First-principles data

1. Ti5ScN6 (space group No. 12): r2SCAN shortest distance from N to its first shell of neighbours 2.105 Å, longest distance from N to its first shell of neighbours 2.178 Å
2. LaAl4ScO9 (space group Cm): PBEsol density 4.537 g/cm³, mean distance to the nearest neighbour 1.887 Å, lattice constant a 13.79 Å, lattice constant b 3.011 Å, lattice constant c 7.919 Å, β of the conventional cell 104.1 °
3. WSSe, freestanding sheet: SCAN (remark: doubtful) ionization potential 6.03 eV
4. WAs (space group Cmcm), +3% biaxial strain in the (001) plane, other dimensions held: r2SCAN density of states within about 0.4 eV of the Fermi level 0.540 states/eV per atom, energy relative to the unstrained cell 38.21 meV/atom, mean in-plane stress, positive in tension 11.89 GPa